| Compound | Symmetry | Case | Functional | Remark | Result |
|---|---|---|---|---|---|
| rhodium silicide (RhSi) | Pnma | Cᵢ, preferred site, C with 3 Si and 2 Rh as neighbors, host Si displaced from regular lattice positions | r2SCAN | rough, from a coarse k-mesh | defect relaxation volume 9.3 Å3 |
| amorphous Ga-Zn-O with Ga:Zn = 1:2 | - | O atom (bonded to 4 Zn at 1.91 to 2.08 Å), quenched structure 4, no defects | r2SCAN with semicore states | such values missed their lab check; a learned potential made the glass | C_Q(¹⁷O) -2.41 MHz |